1. cubic KRbCd₂F₆ (space group Fm-3m): PET-MAD-S 1.6 (machine-learned potential) (remark: doubtful: the cell and its end members may not have kept one structure) RbCdF₃–KCdF₃ mixing energy (Pm-3m endmembers as reference) 0.686 meV atom⁻¹